Formula; Space group; Case; Method; Remark; Barrier to splitting adsorbed H2 in r2SCAN [eV]; Barrier to splitting gaseous H2 in r2SCAN [eV]; Transition-state energy for splitting H2 in r2SCAN [eV]
CaIn5O8; F-43m; (100) surface; r2SCAN meta-GGA; on (100), next to In and O; 0.69; 0.625; 0.62